HSE06 hybrid DFT run on AgFe2GaTe4 (Aem2) (remark: not the ground state; doubtful: it includes the strain energy of another functional's geometry) finished: heat of formation = -0.3 eV/atom
rev-vdW-DF2 run on CdSn3Zn2O6 (Cmm2) (remark: doubtful: so small a gap may close between the k-points) finished: calculated band-gap energy = 0.1 eV